First-principles data

compound	symmetry	system	functional	result	measured
BN	Fmm2	sheet, 4 layers	HSE06@PBE	electron affinity χ 1.5 eV	BN (cubic, F-43m): electron affinity -0.3 eV
hexagonal Al3Ag	P-6m2	-	LDA	DOS within ~0.2 eV of EF 0.370 states/eV per atom	-